Calculated properties

compound, symmetry, functional, net magnetic moment μ [Bohr magnetons per atom]
As8 Cd1 Ga6 Ge1, F-43m, r2SCAN, 0.0